Calculated properties

crystal & space group & case & method & remark & ionization energy [eV] \\
\hline
Ge-I & - & (111) slab, d$_{slab}$ = 13.3 Å, hydrogen termination & HSEsol & - & 4.8 \\
ordered In$_{0.25}$Ga$_{0.25}$Al$_{0.5}$P & Cm, monoclinic & (010) slab, 7.9 Å slab & GGA-PBEsol & - & 5.6 \\
In$_3$Ga$_3$Se$_4$Te$_2$ & Cm, monoclinic & 2D slab, 2L & PBE+D3(BJ) & doubtful & 5.2 \\
2H-PbI$_2$ & P-3m1, trigonal & 2D slab, 1-layer slab & DFT-LDA & - & 6.4 \\
LaCuOS & P-6m2, hexagonal & (11-20) slab, 6.0 Å slab & PBE+U+D3 & - & 3.9 \\
ordered In$_{0.6}$Ga$_{0.4}$P$_{0.4}$As$_{0.6}$ & R3m, rhombohedral & (11-20) slab, 4.1 Å slab & r²SCAN & - & 5.5 \\
sinoite (Si$_2$N$_2$O) & - & (010) slab, 5.5 Å slab & HSE & - & 7.3 \\
ordered Zr$_{0.5}$Hf$_{0.5}$C & R-3m, rhombohedral & (10-10) slab, 3.8 Å slab & DFT-LDA & - & 3.9 \\